Crystal & Symmetry & Functional & Result \\
\hline
Cs$_2$As$_3$ & Fddd & r2SCAN meta-GGA & crystallographic density D$_x$ 4.02 g/cm3; decomposition energy ΔE$_d$ (compound minus competing phases) -37 meV atom⁻¹; cohesive energy of the solid 2.58 eV atom⁻¹ \\
U3GeSi4 & Amm2 & r2SCAN meta-GGA & crystallographic density D$_x$ 9.33 g/cm3; decomposition energy ΔE$_d$ (compound minus competing phases) -3 meV atom⁻¹; cohesive energy of the solid 5.30 eV atom⁻¹; total DOS at the Fermi energy 0.35 per eV per atom \\
Ba$_{13}$Hg$_2$Te$_{13}$ & I4/mmm & r²SCAN+rVV10 & crystallographic density D$_x$ 5.44 g/cm3; decomposition energy ΔE$_d$ (compound minus competing phases) 25 meV atom⁻¹; cohesive energy of the solid 4.17 eV atom⁻¹ \\
LiCa$_2$CeSeS$_3$ & Cmcm & r2SCAN meta-GGA & crystallographic density D$_x$ 3.67 g/cm3; decomposition energy ΔE$_d$ (compound minus competing phases) 52 meV atom⁻¹; cohesive energy of the solid 4.83 eV atom⁻¹ \\